compound & symmetry & case & functional & electron affinity [eV] \\
\hline
rhombohedral Al2PSb(11-20) surface & R3m & t_film = 10.3 Å & PBE & 4.39 \\